[MACE-MPA-0 (machine-learned potential)] monoclinic TiPd₂NiSi₄ in Pm, No. 6: Hill-averaged shear modulus GH = 45.53 GPa, aggregate Young's modulus Y (VRH) = 122.4 GPa, ω_max(Γ) of the simulation cell = 327.2 cm⁻¹
[PBE0@PBE] GaTe, nanosheet, two monolayers stacked with a 180° twist, tellurium over hollow sites: CBM depth below vacuum = 3.40 eV
[revPBE] monoclinic ordered CdTe₀.₂₅S₀.₂₅Se₀.₅ in P2/m, No. 10, (2+2) SL: computed energy band gap = 0.00 eV
[LDA] Bi2Te3, sheet, two layers, parallel, Te over a deeper Te: CBM depth below vacuum = 4.69 eV